[DFT-PBEsol] CuGa5O8 (F-43m, #216): volume = 10.4 Å³/atom